| Formula | Symmetry | Theory | Remark | ΔH_mix relative to CsAgRuCl6 (P312) and CsAgRuBr6 (P312) [meV per atom] |
|---|---|---|---|---|
| CsAgRuBr3Cl3 | P1, triclinic | HSE06 | doubtful: it includes the strain energy of another functional's geometry | -32.27 |